Computed values

HISS gives an O vacancy in the interfacial region of orthorhombic Hf$_{0.5}$Zr$_{0.5}$O$_2$(100) on amorphous Al$_2$O$_3$ (2.9 Å into the amorphous Al2O3 from interface 2, at a site bonded to 3 Al) (remark: one site in one model; a metastable level in HSE06; the same calculation in HSE06 missed its lab check) a position of the +1/0 level above the valence-band top of orthorhombic Hf$_{0.5}$Zr$_{0.5}$O$_2$ of 4.55 eV.

TASK predicts that substitutional Si on the Hf site near the interface of orthorhombic Hf$_{0.5}$Zr$_{0.5}$O$_2$(100) on amorphous SiO$_2$ (6.3 Å into the orthorhombic Hf0.5Zr0.5O2 from interface 1, at a site bonded to 7 O) (remark: one site in one model; the same calculation in HSE06 missed its lab check) has a position of the 0/-2 level above the valence-band top of orthorhombic Hf$_{0.5}$Zr$_{0.5}$O$_2$ of 4.89 eV.